DFT results

HISS+SOC gives SrLa2S2F4 (I4/mmm) (+0.5% (001) biaxial strain) an atomic volume of 18 Å^3/atom.

r2SCAN predicts that GaSb3STe5 (R3m) (1 GPa) has a density of states within about 0.2 eV of the Fermi energy of 0.115 states/eV per atom.